DFT (PBE) predicts that Be₂H₂PO₃(H₂PO₂)₂(OH) (P1) has a ΔHf of -1.47 eV atom⁻¹. DFT (r2SCAN) gives LiAgAl₂S₄ (Pmn2₁) a ΔHf of -1.19 eV atom⁻¹. r²SCAN+U predicts that FeRuI₆ (P3̄1m) has a ΔHf of -0.19 eV atom⁻¹. DFT (PBE) predicts that K₂HfSb₂ (Ibam) has a ΔHf of -0.45 eV atom⁻¹. DFT (r2SCAN) predicts that Rh₂TaSbO₈ (Imm2) has a ΔHf of -1.74 eV atom⁻¹. DFT (PBEsol) gives Ba₃(AsO₄)₂ (R3̄m) a ΔHf of -2.37 eV atom⁻¹. In experiments on it, the formation enthalpy is -3421.7 kJ/mol (298.15 K). DFT (r2SCAN) gives LiLaPtAs₂ (P4/nmm) a ΔHf of -1.09 eV atom⁻¹. r²SCAN+rVV10 gives Na₄P₂S₇ (Fmm2) a ΔHf of -0.92 eV atom⁻¹. r²SCAN+rVV10 predicts that Pa(BH₄)₄ (I4̄2m) has a ΔHf of -0.17 eV atom⁻¹. DFT (r2SCAN) gives Rb₂AlF₅ (P4/mmm) a ΔHf of -3.52 eV atom⁻¹. DFT (r2SCAN) predicts that Ni2Al2O5 (C2/m) has a ΔHf of -2.33 eV atom⁻¹. DFT (PBE) predicts that AgCr₂Te₄ (Fd3̄m) has a ΔHf of -0.20 eV atom⁻¹.